Q: What does r2SCAN meta-GGA give for RuZn₅ (Immm)?
A: The bulk modulus is 139 GPa.

Q: What does r2SCAN meta-GGA give for A15 Cr₃Si?
A: The bulk modulus is 147 GPa.

Task: estimate the r2SCAN+rVV10 result for RbLa₃Te₄ (P6₃/mmc).
Answer: bulk modulus 39 GPa

Q: What does r2SCAN+rVV10 give for Nd4ZnTe3 (Pm-3m)?
A: The bulk modulus is 62 GPa.

Q: What does r2SCAN meta-GGA give for SrBiVO₅ (P1̄)?
A: The bulk modulus is 41 GPa.

Q: What does r2SCAN meta-GGA give for Mn₂ZnGa (P4/mmm)?
A: The bulk modulus is 90 GPa.

Task: estimate the r2SCAN+U result for K₂NaVOF₅ (I4mm).
Answer: bulk modulus 51 GPa

Q: What does r2SCAN meta-GGA give for thiospinel Ni₂CoS₄ (Fd3̄m)?
A: The bulk modulus is 88 GPa.

Task: estimate the r2SCAN meta-GGA result for RbLaFe₄As₄ (P4/mmm).
Answer: bulk modulus 52 GPa

Task: estimate the r2SCAN meta-GGA result for Sc8RuAg2 (C2/m).
Answer: bulk modulus 71 GPa

Task: estimate the r2SCAN+rVV10 result for Sn₃SbTe₂ (Immm).
Answer: bulk modulus 50 GPa

Q: What does r2SCAN meta-GGA give for FePt₈ (P1̄)?
A: The bulk modulus is 257 GPa.

Task: estimate the r2SCAN meta-GGA result for Ca3In2O6 (Pbam).
Answer: bulk modulus 117 GPa

Q: What does r2SCAN+rVV10 give for Sr₂P₂Se₆ (P2₁/c)?
A: The bulk modulus is 33 GPa.

Task: estimate the r2SCAN+U result for KMn(CO3)2 (P-1).
Answer: bulk modulus 56 GPa

Task: estimate the r2SCAN meta-GGA result for Ca₂Ga₂GeO₇ (P2₁).
Answer: bulk modulus 94 GPa

Task: estimate the r2SCAN+rVV10 result for KTlO₂ (R3̄m).
Answer: bulk modulus 90 GPa

Q: What does r2SCAN meta-GGA give for ordered Mg₁.₅Zn₀.₅Au (Cmmm)?
A: The bulk modulus is 79 GPa.

Q: What does r2SCAN+rVV10 give for In₂Te₂S (Cc)?
A: The bulk modulus is 23 GPa.

Q: What does r2SCAN meta-GGA give for Fe4CoGe (P4/mmm)?
A: The bulk modulus is 161 GPa.

Task: estimate the r2SCAN meta-GGA result for NbReSi (P6̄2m).
Answer: bulk modulus 262 GPa

Task: estimate the r2SCAN meta-GGA result for LiNbO3-type MgSnO₃.
Answer: bulk modulus 176 GPa

Task: estimate the r2SCAN meta-GGA result for SrCo2B2 (I4/mmm).
Answer: bulk modulus 110 GPa

Q: What does DFT (PBEsol) give for Sr₁₁In₃Ga₄ (Fm3̄m)?
A: The bulk modulus is 27 GPa.

Q: What does r2SCAN meta-GGA give for BaCaTi₂O₆ (Pmm2)?
A: The bulk modulus is 113 GPa.

Q: What does r2SCAN meta-GGA give for Hf₃Pd₄Si₄ (Immm)?
A: The bulk modulus is 182 GPa.

Task: estimate the r2SCAN+rVV10 result for SrSCl (Cmce).
Answer: bulk modulus 45 GPa

Q: What does r2SCAN meta-GGA give for K3Ta12O31 (Pm)?
A: The bulk modulus is 188 GPa.

Task: estimate the r2SCAN meta-GGA result for LiSmSn (P6₃mc).
Answer: bulk modulus 55 GPa

Task: estimate the DFT (PBEsol) result for Sc₇Ga₂Te₂ (C2/m).
Answer: bulk modulus 74 GPa

Task: estimate the r2SCAN+U result for Nd₂CoPtO₆ (P2₁/c).
Answer: bulk modulus 180 GPa

Task: estimate the r2SCAN+rVV10 result for Ba4Ga4SnSe12 (P-421c).
Answer: bulk modulus 36 GPa